* monoclinic Cu₃BrI₂ (Cm), Cm order: r2SCAN (remark: doubtful: it includes the strain energy of another functional's geometry) energy relative to the Imm2 order 3.215 meV/atom
* Ba2In2O5 (Ima2), +2% uniaxial strain along [100]: LAK mean electron effective mass 0.30 electron masses